First-principles data

- bare Ti(0001), surface Ti atom (bonded to 9 Ti, and to 2 Cl and Mo of the adsorbate; level with the adsorbate-free surface's top heavy atom; one of 2 alike) beside the adsorbed product of the step MoCl5 → MoCl4* + Cl*, coverage 0.84 per nm²: r²SCAN+rVV10 (remark: the product may have lower forms) d_min(Ti–Ti) 2.80 Å, longest Ti–Ti bond 3.03 Å, length of the Ti-Cl bond to the adsorbed species 2.58 Å, length of the Ti-Mo bond to the adsorbed species 2.67 Å